compound, space group, method, directional harmonic mean hole mass ⟨1/mh*⟩⁻¹ [m0]
K2Mo2O8Pb, "R-3m, #166", vdW-DF, 1.176